First-principles data

According to r²SCAN, Co₂HfSi₂ (I4/mmm) (shear strain of +2.4% between the [100] and [001] directions) has an electronic DOS in a window of about ±0.2 eV centered on the Fermi energy of 0.429 states/eV per atom, an energy difference ΔE with respect to the unstrained lattice of 2.957 meV per atom and a shear stress σs of 3.039 GPa.
At the r²SCAN level, La2MnCo3Ge4 (C222) (remark: doubtful: the cell and its end members may not have kept one structure) shows an energy of mixing ΔE_mix (reference states: LaMn₂Ge₂ and LaCo₂Ge₂, both in space group I4/mmm) of 11.36 meV per atom.
According to WC, Co₃NiSi₂ (P4̄m2) has an electronic DOS in a window of about ±0.4 eV centered on the Fermi energy of 1.110 states/eV per atom.
At the GGA-PBEsol level, Cs₂CuAuCl₆ (I4/mmm) (remark: doubtful: two programs disagree under PBEsol) shows a calculated bandgap energy of 0.48 eV.
At the r²SCAN level, GaAlBP3 (P3m1) (at 4 GPa) shows a lowest Γ-point phonon frequency excluding acoustic modes (imaginary reported as negative) of 82.01 1/cm, a directionally averaged lattice thermal conductivity κL at room temperature of 36.13 W/m·K, a phonon thermal conductivity κph in the plane normal to c at room temperature of 39.76 W/m·K, a c-axis κ_lat at room temperature of 28.86 W/m·K and a direction-averaged lattice contribution to the thermal conductivity at room temperature with every element isotopically pure of 37.38 W/m·K.
At the r²SCAN level, SrCa2Bi2 (P-3m1) shows an average volume per atom of 38.2 A^3/atom.
At the r²SCAN level, SnTa₂O₆ (C2/c) shows a lowest Γ-point phonon frequency excluding acoustic modes (imaginary reported as negative) of 56.45 1/cm.
At the r²SCAN level, BeZn₃S₂Se₂ (Cmm2) shows a total (electronic + ionic) dielectric constant of 8.7.